Computed values

bare Ru(0001), Ru atom (in C9H10O3Ru; bonded to 4 C and O, and to 2 Ru of the surface) of reacted tricarbonyl(2,3-dimethylbutadiene)ruthenium (split into C8H10O2Ru (on Ru) and CO (on Ru)), coverage 0.99 per nm²; PBEsol ΔSCF on r2SCAN+rVV10 geometries (remark: its lab check passed, but had no case like this; other products may be lower; less sure for a transition metal in a compound); core-level Ru 3d5/2 binding energy (from the Fermi level, calibrated to one measured line) 280.16 eV; core-level Ru 3d5/2 binding-energy shift (relative to the substrate's own line) 0.17 eV